Simulation summary

MS-B86bl predicts that Cu3Te2 (R32) has an electronic density of states near the Fermi level (within about 0.2 eV) of 0.643 states/eV per atom. SCAN+rVV10 predicts that ScAuO2 (R-3m) has a CBM effective mass of 0.36 m_e. DFT (r2SCAN) predicts that TiGeO4 (Cmmm) (at 10 GPa) has an average volume per atom of 10 Å^3/atom. SevenNet-l3i5 (machine-learned potential) gives Ta3Hg (Pm-3n) (remark: without LO-TO splitting) a highest phonon wavenumber at q = 0 (without LO–TO splitting) of 173 1/cm.